1. Ti2NiAs (space group P21/m), (001) surface, 13.1 Å film: MACE-MPA-0 (machine-learned potential) specific surface energy 1.59 J/m^2
2. (112̄0)-oriented CeAl₂Ge₂ surface (space group P3̄m1), 8.5-Å-thick slab: MS-PBEl electronic DOS in a window of about ±0.2 eV centered on the Fermi energy 0.814 states/eV per atom, maximum atom-resolved spin moment 1.069 μB